Simulation summary

Crystal; Space group; Case; Theory; Remark; Surface formation energy [J/m2]
tetragonal YBiV2O8(100) surface; I-4m2; 7.2 Å film; PBEsol; -; 0.43
monoclinic BiAlTe3(110) surface; P21/m; 11.1 Å film; r²SCAN+D3(BJ)-ATM; -; 0.30
Co3Zn; R-3m; (10-10) surface, 5.8 Å film; HSEsol; doubtful: it includes the strain energy of another functional's geometry; 2.05
tetragonal Nb4CrN5(100) surface; I4/m; 6.9 Å film; HSE06; doubtful: it includes the strain energy of another functional's geometry; 1.45
CuHg2BS4; I-4; (100) surface, 10.9 Å film; PBEsol; -; 0.63
hexagonal SrRh2(10-10) surface; P63/mmc; 14.0 Å film; r²SCAN-L; doubtful: it includes the strain energy of another functional's geometry; 1.04
rhombohedral Cd2Zn2Se3Te(11-20) surface; R3m; 6.3 Å film; HSE06; -; 0.31
orthorhombic Sc3BiTe2(001) surface; Immm; 6.2 Å film; PBEsol; -; 0.82
Zr6GeSb2; P-62m; (10-10) surface, 13.0 Å film; HSE06; doubtful: it includes the strain energy of another functional's geometry; 1.66
monoclinic Bi3Te2Se2(110) surface; C2/m; 8.3 Å film; rVV10; doubtful: it includes the strain energy of another functional's geometry; 0.42
NbW4; C2/m; (110) surface, 8.5 Å film; optB88-vdW; doubtful: it includes the strain energy of another functional's geometry; 3.59
Ba2SrPd; Immm; (010) surface, 9.1 Å film; PBEsol; -; 0.42